Calculations on the Co-Ag compound CoAg₃ [#187] with RPBE yield a net magnetic moment of 0.46 μB per atom. With GGA-PBE, we obtain for TiNbO₄ (titanium niobium oxide) [#115] (in the unit cell of ScNbO₄) a net magnetic moment of 0.16 μB per atom. Calculations on antiperovskite MgCCo₃ (magnetic moments reversed on every other (111) plane) with GGA-PBE yield a net magnetic moment of 0.00 μB per atom. Calculations on KVSiO4 [P63] with r²SCAN yield a net magnetic moment of 0.29 μB per atom. Calculations on Li2IrO3 [C2/m] (+3% uniaxial strain along [001]) with vdW-DF-cx yield a net magnetic moment of 0.17 μB per atom. With r²SCAN, we obtain for FeCoB [Fmmm] a net magnetic moment of 1.22 μB per atom. With r²SCAN, we obtain for Co₂Mn₂O₇ (cobalt manganese oxide) [#43] a net magnetic moment of 0.18 μB per atom. With GGA-PBE, we obtain for the Ir-Ni-Au compound IrNi₂Au [#47] (at 3 GPa) (remark: doubtful) a net magnetic moment of 0.21 μB per atom. With PW91, we obtain for Fe2SeTe [P-3m1] a net magnetic moment of 1.37 μB per atom. Calculations on CrTiNbN3 [P-3m1] with rSCAN yield a net magnetic moment of 0.39 μB per atom. Calculations on MnGe₃SSe₃ [#160] with GGA-PBE yield a net magnetic moment of 0.62 μB per atom. Calculations on the Fe-Co-Pd compound Fe₂CoPd₂ [#107] with GGA-PBEsol yield a net magnetic moment of 1.63 μB per atom.